DFT results

## substitutional silicon on an nickel site in a-Ni₅₀Zr₅₀, mean over sites
r²SCAN results
remark: this method missed its lab check; a learned potential made the glass; only 2 sites gave a value; sites were chosen for an easy hop of the host's atom
difference in vacancy-mediated diffusion activation energy from Ni self-diffusion, taken as barrier difference less vacancy binding energy: 0.24 eV

## substitutional boron on an nickel site in a-Ni₆₀Nb₄₀, mean over sites
PBEsol on r2SCAN geometries results
remark: the same calculation in r2SCAN missed its lab check; a learned potential made the glass; some hops differ from the host atom's; only 2 sites gave a value; sites were chosen for an easy hop of the host's atom
difference in vacancy-mediated diffusion activation energy from Ni self-diffusion, taken as barrier difference less vacancy binding energy: 0.07 eV